Simulation summary

Compound & Space group & Method & Result \\
\hline
BaLa5P6 & C2/m & r2SCAN+rVV10 & elastic modulus c44 43.9 GPa; elastic modulus c55 44.0 GPa; elastic modulus c66 34.5 GPa; elastic modulus c15 -13.4 GPa; elastic modulus c25 13.8 GPa; elastic modulus c35 0.4 GPa \\
C10H8CoN14 & C2/c & r2SCAN+rVV10 & elastic modulus c46 -3.3 GPa \\
Rh4Ir & I4/m & r²SCAN & elastic modulus c16 -36.3 GPa \\
Hf6MnZn5 & Immm & r²SCAN & elastic modulus c11 238 GPa; elastic modulus c12 108 GPa; elastic modulus c13 49.7 GPa; elastic modulus c22 179 GPa; elastic modulus c23 110 GPa; elastic modulus c33 242 GPa \\
C8H8CuN2O6 & P21/c & r2SCAN+rVV10 & elastic modulus c44 10.7 GPa; elastic modulus c55 7.6 GPa; elastic modulus c66 16.0 GPa; elastic modulus c15 -2.3 GPa; elastic modulus c25 5.6 GPa; elastic modulus c35 -6.1 GPa \\
Ti8GeSb2 & C2/m & r²SCAN & elastic modulus c46 12.8 GPa \\
RhInGa2 & Cmcm & r²SCAN & elastic modulus c11 114 GPa; elastic modulus c12 95.8 GPa; elastic modulus c13 85.0 GPa; elastic modulus c22 230 GPa; elastic modulus c23 51.4 GPa; elastic modulus c33 178 GPa \\
Hf2TaB6 & P6/mmm & r²SCAN & elastic modulus c11 615 GPa; elastic modulus c12 94.3 GPa; elastic modulus c13 157 GPa; elastic modulus c33 444 GPa; elastic modulus c44 260 GPa \\
V4MnRu & P4/mmm & r²SCAN & elastic modulus c11 324 GPa; elastic modulus c12 59.8 GPa; elastic modulus c13 64.4 GPa; elastic modulus c33 327 GPa; elastic modulus c44 90.8 GPa; elastic modulus c66 92.9 GPa \\
BaCa4Si3 & P4/mmm & r²SCAN & elastic modulus c11 70.2 GPa; elastic modulus c12 21.7 GPa; elastic modulus c13 22.4 GPa; elastic modulus c33 80.8 GPa; elastic modulus c44 26.9 GPa; elastic modulus c66 28.9 GPa \\
Cu2MgSiSeS3 & Cm & r²SCAN & elastic modulus c44 42.7 GPa; elastic modulus c55 41.2 GPa; elastic modulus c66 19.6 GPa; elastic modulus c15 -0.4 GPa; elastic modulus c25 -0.5 GPa; elastic modulus c35 0.0 GPa \\
SrSi6 & Cmcm & r²SCAN & elastic modulus c11 159 GPa; elastic modulus c12 67.3 GPa; elastic modulus c13 42.6 GPa; elastic modulus c22 166 GPa; elastic modulus c23 32.1 GPa; elastic modulus c33 133 GPa \\
YVSbO6 & Cc & r2SCAN+U & elastic modulus c44 80.9 GPa; elastic modulus c55 77.8 GPa; elastic modulus c66 77.1 GPa; elastic modulus c15 23.6 GPa; elastic modulus c25 -25.8 GPa; elastic modulus c35 1.0 GPa \\
Sc6CoRu5 & Immm & r²SCAN & elastic modulus c11 207 GPa; elastic modulus c12 81.7 GPa; elastic modulus c13 120 GPa; elastic modulus c22 246 GPa; elastic modulus c23 83.3 GPa; elastic modulus c33 211 GPa \\
Sr3Pt3Zn & Cmcm & r²SCAN & elastic modulus c11 111 GPa; elastic modulus c12 45.4 GPa; elastic modulus c13 49.3 GPa; elastic modulus c22 88.1 GPa; elastic modulus c23 51.3 GPa; elastic modulus c33 106 GPa \\
Sc2RuGa3 & R-3m & r²SCAN & elastic modulus c11 196 GPa; elastic modulus c12 84.0 GPa; elastic modulus c13 80.5 GPa; elastic modulus c33 261 GPa; elastic modulus c14 11.0 GPa \\